Computed values

According to r2SCAN, the (01-12) surface of Sc2N [R-3m] (ending in Sc over Sc and 2 N) has an outer atoms move out from slab middle (Sc) of -0.10 Å.

According to r2SCAN, the (021) AgS3Ta surface [Cmcm] (half a layer of Ag termination above S) has an outer atoms move out from slab middle (Ag) of -1.27 Å.

At the r2SCAN level, the (101) Cu3FeS4 surface [I-42m] (half a layer of Cu termination above S, Cu, S and Fe) shows an outer atoms move out from slab middle (Cu) of -1.48 Å.

According to r2SCAN, the (001) surface of Pd5Ge [C2/m] (ending in half a plane of Pd over Pd) has an outer atoms move out from slab middle (Pd) of -0.17 Å.

At the r2SCAN level, the (101) lithium hexafluorotitanate surface [P42/mnm] (LiF termination above F) shows an outer atoms move out from slab middle (Li) of -0.33 Å and an outer atoms move out from slab middle (F) of -0.01 Å.

At the r2SCAN level, the (104) Pt3RuSc4 surface [P4/mmm] (Pt3RuSc4 termination above Pt3RuSc4) shows an outer atoms move out from slab middle (Sc) of 0.03 Å, an outer atoms move out from slab middle (Pt) of -0.19 Å and an outer atoms move out from slab middle (Ru) of -0.17 Å.

According to r2SCAN, the (001) Ca2In surface [Pnma] (Ca termination above In) has an outer atoms move out from slab middle (Ca) of 0.02 Å.

At the r2SCAN level, the (11-1) surface plane of dolerophanite (copper oxysulfate) (half a layer of Cu termination above O, O, S and CuO2) shows an outer atoms move out from slab middle (Cu) of -0.59 Å.

At the r2SCAN level, the (110) Ca2Ni3 surface [Cmce] (half a layer of Ni termination above CaNi) shows an outer atoms move out from slab middle (Ni) of -0.36 Å.

At the r2SCAN level, the (111) elpasolite F6NaRb2Y surface [Fm-3m] (half a layer of Na termination above RbF3) shows an outer atoms move out from slab middle (Na) of -0.21 Å.

At the r2SCAN+U level, the (10-10) F6NiPdZn surface [P-31c] (half a layer of Pd2F4 termination above ZnNiF4) shows an outer atoms move out from slab middle (Pd) of -0.58 Å.

According to r2SCAN, the (0001) F6GaLiPd surface [P-31c] (half a layer of Pd termination above 3 F) has an outer atoms move out from slab middle (Pd) of -0.99 Å.

According to r2SCAN, the (001) hafnium(IV) nitride surface [C2/m] (N termination above Hf) has an outer atoms move out from slab middle (N) of -0.04 Å.

At the r2SCAN level, the (10-14) surface of LaSb5O12 [R-3m] (ending in half a plane of Sb over SbO) shows an outer atoms move out from slab middle (Sb) of -0.45 Å.

According to r2SCAN, the (0001) Ge3LaV surface [P63/mmc] (half a layer of V termination above LaGe3) has an outer atoms move out from slab middle (V) of -0.35 Å.

According to r2SCAN, the (001) surface of Sr2Cu(PO4)2 [C2/m] (ending in O over O and Sr) has an outer atoms move out from slab middle (O) of -0.04 Å.

At the r2SCAN level, the (20-1) Cu2Ga4Sr3 surface [C2/m] (half a layer of Sr termination above Cu) shows an outer atoms move out from slab middle (Sr) of -0.20 Å.

At the r2SCAN level, the (001) CaO6PdPt2 surface [Cmmm] (half a layer of Pt2O2 termination above CaPdO4) shows an outer atoms move out from slab middle (Pt) of -0.34 Å and an outer atoms move out from slab middle (O) of 0.71 Å.

At the r2SCAN level, the (01-12) surface of Sc4Ru3Al [R-3m] (ending in half a plane of Ru over 2 Sc) shows an outer atoms move out from slab middle (Ru) of -0.39 Å.

At the r2SCAN level, the (111) GaRu2V surface [Fm-3m] (half a layer of Ga termination above Ru) shows an outer atoms move out from slab middle (Ga) of -0.07 Å.

According to r2SCAN+U, the (001) CoNa3O3 surface [P-1] (Na termination above O) has an outer atoms move out from slab middle (Na) of -0.14 Å.

At the r2SCAN+rVV10 level, the (111) surface of β-SnSe [Cmcm] (ending in SnSe over SnSe) shows an outer atoms move out from slab middle (Se) of -0.01 Å and an outer atoms move out from slab middle (Sn) of -0.15 Å.

At the r2SCAN level, the (101) cupric oxide surface [P42/mmc] (O termination above 2 Cu) shows an outer atoms move out from slab middle (O) of -0.14 Å.

According to r2SCAN, the (010) surface of CrB-type VB [Cmcm] (ending in V over B) has an outer atoms move out from slab middle (V) of -0.06 Å.

According to r2SCAN, the (10-11) scandium monosulfide surface [P63/mmc] (half a layer of S termination above S and Sc) has an outer atoms move out from slab middle (S) of 0.04 Å.

At the r2SCAN+rVV10 level, the (100) C2FKO4Sn surface [P21/c] (Sn termination above O) shows an outer atoms move out from slab middle (Sn) of 0.10 Å.

According to r2SCAN+U, the (010) Ba4Mn3O10 surface [Cmce] (BaO termination above Mn) has an outer atoms move out from slab middle (Ba) of -0.10 Å and an outer atoms move out from slab middle (O) of -0.03 Å.

According to r2SCAN, the (100) InMg2Pd surface [P4/mmm] (half a layer of Mg termination above PdIn) has an outer atoms move out from slab middle (Mg) of -0.22 Å.

At the r2SCAN level, the (10-10) OSc3 surface [P63/mcm] (Sc termination above ScO) shows an outer atoms move out from slab middle (Sc) of -0.05 Å.

At the r2SCAN level, the (100) GaGeNi surface [F-43m] (half a layer of Ni termination above GaGe) shows an outer atoms move out from slab middle (Ni) of -0.37 Å.

At the r2SCAN level, the (20-1) surface of La3Ga4Al2 [C2/m] (ending in Ga over La) shows an outer atoms move out from slab middle (Ga) of -0.01 Å.

According to r2SCAN+rVV10, the (100) CdCu2GeSe2Te2 surface [C2] (half a layer of Cu termination above TeSe) has an outer atoms move out from slab middle (Cu) of -1.19 Å.